{"formula": "m-hafnium oxide", "case": "niobium–silicon defect pair (Nb_Hf–Si_Hf), charge -2, spin 1/2, about C1 symmetry, nucleus: O with 1 Si at 1.68 Å and 2 Hf at 2.11 to 2.19 Å, 4.43 Å from the atom with the most spin", "xc": "HSE", "remark": "may be spin-contaminated", "smallest-magnitude principal value of the ¹⁷O hyperfine tensor [MHz]": 53.8, "principal component of A(¹⁷O) with the second-largest magnitude [MHz]": 55.6, "¹⁷O HFC principal value Aii (greatest in magnitude) [MHz]": 80.8, "A_iso^core(¹⁷O) [MHz]": -5.30}
{"formula": "alpha-Al2O3", "sg": "R-3c", "case": "Ru on Al's site, charge -2, spin 1/2, about C1 symmetry, nucleus: O with 3 Al at 1.79 to 1.95 Å and 1 Ru at 2.14 Å, 2.14 Å from the atom with the most spin, mean of 2 alike", "xc": "HSE", "remark": "this charge is never the stable one", "smallest-magnitude principal value of the ¹⁷O hyperfine tensor [MHz]": -6.36, "principal component of A(¹⁷O) with the second-largest magnitude [MHz]": -6.53, "¹⁷O HFC principal value Aii (greatest in magnitude) [MHz]": -11.1, "A_iso^core(¹⁷O) [MHz]": 0.31}
{"formula": "rutile titanium dioxide", "case": "substitutional molybdenum on the titanium site (Mo_Ti), charge +1, spin 1/2, about Cs symmetry, nucleus: O with 1 Mo at 1.96 Å and 2 Ti at 1.97 to 2.01 Å, 1.96 Å from the atom with the most spin, mean of 2 alike", "xc": "HSE", "remark": "its structure isn't quite that of the measured centre", "smallest-magnitude principal value of the ¹⁷O hyperfine tensor [MHz]": 7.54, "principal component of A(¹⁷O) with the second-largest magnitude [MHz]": 10.5, "¹⁷O HFC principal value Aii (greatest in magnitude) [MHz]": -12.8, "A_iso^core(¹⁷O) [MHz]": 3.13}
{"formula": "HfZrO4", "sg": "Pc", "case": "W on Hf's site, polar orthorhombic phase, Hf and Zr in alternate (001) planes, charge 0, spin 1, about C1 symmetry, nucleus: O with 1 W at 2.08 Å, 2 Zr at 2.14 to 2.26 Å and 1 Hf at 2.26 Å, 2.08 Å from the atom with the most spin", "xc": "HSE", "smallest-magnitude principal value of the ¹⁷O hyperfine tensor [MHz]": 0.45, "principal component of A(¹⁷O) with the second-largest magnitude [MHz]": -3.79, "¹⁷O HFC principal value Aii (greatest in magnitude) [MHz]": 6.20, "A_iso^core(¹⁷O) [MHz]": 1.47}
{"formula": "cubic indium oxide", "case": "aluminum–nitrogen defect pair (Al_In–N_O), charge 0, spin 1/2, on the In site with 6 O at a mean 2.18 Å, about C1 symmetry, nucleus: O with 4 In at 2.16 to 2.24 Å, 2.97 Å from the atom with the most spin", "xc": "HSE", "smallest-magnitude principal value of the ¹⁷O hyperfine tensor [MHz]": 0.31, "principal component of A(¹⁷O) with the second-largest magnitude [MHz]": 0.94, "¹⁷O HFC principal value Aii (greatest in magnitude) [MHz]": -13.1, "A_iso^core(¹⁷O) [MHz]": 3.42}
{"formula": "monoclinic ZrO2", "sg": "P21/c", "case": "Cl on O's site next to interstitial F, charge +1, spin 1/2, on the O site with 3 Zr at a mean 2.09 Å, about C1 symmetry, nucleus: O with 4 Zr at 2.17 to 2.26 Å, 2.66 Å from the atom with the most spin", "xc": "HSE", "remark": "this charge is never the stable one", "smallest-magnitude principal value of the ¹⁷O hyperfine tensor [MHz]": -3.85, "principal component of A(¹⁷O) with the second-largest magnitude [MHz]": -3.89, "¹⁷O HFC principal value Aii (greatest in magnitude) [MHz]": -16.3, "A_iso^core(¹⁷O) [MHz]": 3.20}
{"formula": "β-gallium oxide", "sg": "C2/m, #12", "case": "iron–lithium defect pair (Fe_Ga–Li_Ga), charge -2, spin 5/2, on the Ga site with 6 O at a mean 2.00 Å and the Ga site with 6 O at a mean 2.00 Å, about C1 symmetry, nucleus: O with 2 Ga at 1.82 to 1.92 Å and 1 Fe at 2.03 Å, 2.03 Å from the atom with the most spin", "xc": "HSE", "smallest-magnitude principal value of the ¹⁷O hyperfine tensor [MHz]": -9.20, "principal component of A(¹⁷O) with the second-largest magnitude [MHz]": -11.0, "¹⁷O HFC principal value Aii (greatest in magnitude) [MHz]": -17.3, "A_iso^core(¹⁷O) [MHz]": 2.46}
{"formula": "α-quartz silica", "sg": "P3221, #154", "case": "germanium–sodium defect pair (Ge_Si–Na_i), charge 0, spin 1/2, about C1 symmetry, nucleus: O with 1 Si at 1.60 Å, 1 Ge at 1.91 Å and 1 Na at 2.41 Å, 1.91 Å from the atom with the most spin", "xc": "HSE", "remark": "this charge is never the stable one", "smallest-magnitude principal value of the ¹⁷O hyperfine tensor [MHz]": -96.5, "principal component of A(¹⁷O) with the second-largest magnitude [MHz]": -97.0, "¹⁷O HFC principal value Aii (greatest in magnitude) [MHz]": -182, "A_iso^core(¹⁷O) [MHz]": 22.1}